Ba4Mo2OS7 (C2/m) by PET-MAD-S 1.6 (machine-learned potential) → frequency of the highest optical mode at Γ in the computed cell 515.9 1/cm, mixing enthalpy with respect to I4/mmm Ba2MoO4 and I4/mmm Ba2MoS4 -13.81 meV/atom
(100) Ga3NP2 surface (I-4m2), film 5.5 angstroms in thickness by HSEsol → ionization potential (IP) 5.50 eV
CrAsS4 (C2/m) by rVV10 → net spin moment 0.49 μB per atom
Pt5Rh6Ta (Cmmm) by mBEEF → computed band gap 0.00 eV
(010) Cu2HfS4Tl2 surface (C2/m), film 7.4 angstroms in thickness by r²SCAN → surface energy per unit area 0.45 J/m^2
(001) BiPtSe surface (P213), film 12.9 angstroms in thickness by PET-MAD-S 1.6 (machine-learned potential) → surface energy per unit area 0.50 J/m^2
Fe6Ga (R-3m), (0001) surface, 5.7 Å film by GGA-PBEsol → density of states N(E) averaged over approximately EF ± 0.2 eV 0.824 states/eV per atom, spin polarization near the Fermi level -13.80 %, largest atomic spin magnetic moment 2.917 μB
Al3Ru6TaTi2 (P-3m1), neutral ruthenium vacancy (V_Ru) (next to 4 Al, 3 Ta and 1 Ti), relative to the pure elements, supercell of 36 atoms by vdW-DF-cx (remark: doubtful: it includes the strain energy of another functional's geometry) → formation energy E_f 2.59 eV
YAlC (Cmcm) by HISS → density of states N(E) averaged over approximately EF ± 0.2 eV 0.085 states/eV per atom
GaInP2 (Cm) by evGW@r2SCAN → computed band gap 1.84 eV; vs expt.: GaInP2 (phase not stated): band gap 1.83 eV (p-type)
(100) Al4Ge2La2Rh surface (I4/mmm), film 8.5 angstroms in thickness by HSE → electron work function 3.55 eV
WIr8 (I4/mmm), Ag substituting for Ir (next to 11 Ir and 1 W), 1 in 24 by GGA-PBEsol → density of states N(E) averaged over approximately EF ± 0.4 eV 0.795 states/eV per atom
IrSrZn2 (R3m), substitutional platinum on the iridium site (Pt_Ir), 1 in every 8 substituted by HSE → substitutional energy -1.30 eV
(100) Al2As6Ga3In surface (C2), film 18.2 angstroms in thickness by HSE → ionization potential (IP) 5.49 eV
SnGeSeTe (R3m) by HSE06@PBE → computed largest eigenvalue gap in the neighborhood of the Fermi level 0.666 eV, computed HOMO-LUMO energy gap ΔEHL 0.666 eV
Yb3GdCu8 (P-4m2) by r²SCAN (remark: doubtful: the reference from which the result counts may be unsound) → mixing enthalpy with respect to Fd-3m YbCu2 and Fd-3m GdCu2 0.842 meV/atom
Al4Cu2Rh (Cmmm), neutral aluminum vacancy (V_Al) (12-fold site), 42-atom supercell by r²SCAN → density of states N(E) averaged over approximately EF ± 0.4 eV 0.248 states/eV per atom
BaPtZn3 (I4mm) by GGA-PBEsol → lowest optical phonon frequency at Γ (imaginary shown as negative) 62.18 1/cm
BaIrO6Rh (P312), neutral native rhodium interstitial (Rh_i), 27-atom supercell by vdW-DF3-opt1 (remark: doubtful: the average over energy may be far from the value at the Fermi level itself, and can even change the other way) → density of states N(E) averaged over approximately EF ± 0.4 eV 0.580 states/eV per atom
Ca5Mg (P-6m2), (11-20) surface, 5.7 Å film by HSE → density of states N(E) averaged over approximately EF ± 0.2 eV 1.076 states/eV per atom
Al8GeIr2 (C2/m), substitutional tin on the aluminum site (Sn_Al) (15-fold site), with 12.5% tin by GGA-PBEsol → density of states N(E) averaged over approximately EF ± 0.4 eV 0.218 states/eV per atom
Cl4MoOTl (C2), ultrathin sheet, 1 ML by HSE → electron affinity 5.21 eV
Al3As6In4P (R3m), neutral antisite aluminum on the arsenic sublattice (Al_As) (site 3 of 6), 42-atom supercell by r²SCAN → average nearest-neighbor outward relaxation at the defect site 0.038 Å, maximum displacement of a host atom from its unrelaxed position 0.198 Å
As2NiTi6, (10-10) slab, thickness: approx. 12 Å, indexing: ordered cell, substitution: Zr for outermost Ti by GGA-PBEsol → net spin moment 0.13 μB per atom
ClKO2 (Cmcm), substitutional tellurium on the chlorine site (Te_Cl), 1 in every 8 substituted by r2SCAN0 → computed largest eigenvalue gap in the neighborhood of the Fermi level 2.921 eV, computed HOMO-LUMO energy gap ΔEHL 2.921 eV, net magnetic moment of the simulation cell (spin only) 1 μB, largest atomic spin magnetic moment 0.419 μB
O6Sn2Zr (P-31m) by GGA-PBEsol → computed largest eigenvalue gap in the neighborhood of the Fermi level 3.097 eV, computed HOMO-LUMO energy gap ΔEHL 3.097 eV
Al16Pt7Ti6 (Fm-3m), substitutional gallium on the aluminum site (Ga_Al) (13-fold site), 1 in every 16 substituted by rVV10 (remark: doubtful: it includes the strain energy of another functional's geometry) → substitutional energy 0.64 eV
PbSnS2, (10-10) film, about 8 Å thick ({211} on the underlying cubic axes) by r²SCAN → ionization potential (IP) 4.38 eV
CaSc2Zn9 (C2/m), Au substituting for Zn (site 2 of 3), 1 in 27 by mBEEF (remark: doubtful: it includes the strain energy of another functional's geometry) → substitutional energy -0.70 eV
(100) stannite Ag2CdGeSe4 surface, film 5.9 angstroms in thickness by GGA-PBEsol → ionization potential (IP) 5.53 eV
RbICl (P-1) by GGA-PBEsol → volume 39.8 Å^3/atom
AsGa6Sb5 (R3), neutral antimony vacancy (V_Sb) (site 2 of 3), relative to the pure elements, supercell of 24 atoms by N12 (remark: doubtful: it includes the strain energy of another functional's geometry) → formation energy E_f 2.61 eV